Simulation summary

EuPdRhGe2 in P4/nmm; PBE+U; unit cell dimension a 4.297 Å; cell parameter along the c axis 10.52 Å
orthorhombic AlB7As8 in Imm2; PET-OMat-S+D3(BJ) (machine-learned potential); ΔHf 0.56 eV/atom
cubic AlRuLa2O6 in Fm-3m; MACE-MPA-0 (machine-learned potential); bulk modulus 192 GPa
orthorhombic TiO2 in Pbcn, lattice parameters set to GeO2 values; DFT-PBEsol (remark: without LO-TO splitting); highest Γ-point phonon frequency 900 1/cm [observed: unstrained TiO2 (rutile, P42/mnm): highest zone-centre phonon = 826 cm⁻¹ (single crystal, B2g mode)]
rhombohedral InSbSe3 in R3m, at a pressure of 8 GPa; optB88-vdW; density of states within about 0.2 eV of the Fermi energy 0.403 states/eV per atom
monoclinic MoWO6 in P21; DFT-PBEsol (remark: doubtful); electron effective mass 0.50 m₀
orthorhombic CuNi5Sb2 in Amm2; revPBE; ΔHf 0.00 eV/atom
trigonal Ti3PbBa2O9 in P-3m1; vdW-DF-C09; electron effective mass 0.60 m₀